First-principles data

1. O3 Y2 [Pbcn]: vdW-DF-cx computed direct band gap 4.298 eV [expt.: O3 Y2 (Ia-3): band gap = 5.6 eV (approximate)]
2. Al1 B1 N2 [P$\bar{4}$m2], -1% biaxial strain in the (100) plane: PBEsol+D3 computed direct band gap 2.810 eV
3. I1 Rb1 [P6$_3$/mmc], at 1 GPa: PBE0 computed direct band gap 5.493 eV [expt.: I1 Rb1 (rocksalt, Fm-3m) at ambient pressure: band gap = 6.1 eV]
4. ordered Sn$_{0.5}$Ge$_{0.5}$S$_{0.5}$Se$_{1.5}$ [Pm], +1.6% biaxial strain in the (001) plane: r2SCAN+D3(BJ) (remark: doubtful: the gap is so narrow that the bands may be crossed or inverted) computed direct band gap 0.499 eV
5. K2 Na1 Nb3 O9 [P3m1]: PBEsol0 computed direct band gap 4.675 eV
6. Ge2Si [C2/m], +1% biaxial strain in the (001) plane, other dimensions held: GFN1-xTB (tight binding) computed direct band gap 0.738 eV
7. Mg6 Se1 Te5 [Cmmm], +2.4% biaxial strain in the (001) plane: DFT-PBEsol computed direct band gap 0.409 eV
8. Ge1 Si1 Sn1 [Imm2], +2% uniaxial strain along [100]: LAK (remark: doubtful: the gap is so narrow that the bands may be crossed or inverted) computed direct band gap 0.118 eV